Au3Ag3Ga intermetallic (P6_3/m), (10-11) surface plane, thickness t = 7.6 Å | r²SCAN | computed band gap: 0.00 eV
K4In4AsP3 (P1) | DD-RSH-CAM | computed band gap: 1.18 eV
Ta5WMo4 (P4/mmm), (110) surface, 9.0 Å film | HSE06 | computed band gap: 0.00 eV
MgPb6S7 (C2/m) | LAK | computed band gap: 1.41 eV
Zr4AlC2Sb (11-20) (P-6m2), thickness t = 6.7 Å | LDA | computed band gap: 0.00 eV
berndtite (SnS2) (P-3m1) | LDA | computed band gap: 1.28 eV [observed: band gap 2.2 eV (CdI2 type, berndtite)]
barium bismuth oxide BaBi2O6 (P-31m), (10-11) surface plane, thickness t = 11.1 Å | r2SCAN+rVV10 | computed band gap: 1.60 eV [observed: bulk BaBi2O6 (PbSb2O6 type, P-31m): band gap 1.93 eV]
Ir8Ni3 intermetallic (C2/m) | r²SCAN | computed band gap: 0.00 eV
Pt5Ni7 intermetallic (C2/m) | HISS | computed band gap: 0.00 eV
RhCoZnSn intermetallic (F-43m), (110) surface plane, thickness t = 4.3 Å | HSE06 | computed band gap: 0.00 eV
Co6Ni3Cu (Amm2) | HSEsol | computed band gap: 0.00 eV
Ba2SrMnS4O2 (I4/mmm) | r²SCAN | computed band gap: 0.00 eV